Computed values

## In2Sc3P3N2 (space group C2/m, monoclinic)
DFT-PBEsol results
formation energy per atom: -0.80 eV/atom

## yttrium palladium borocarbide (space group I4/mmm, tetragonal)
AM05+SOC results
remark: doubtful: it includes the strain energy of another functional's geometry
formation energy per atom: -0.52 eV/atom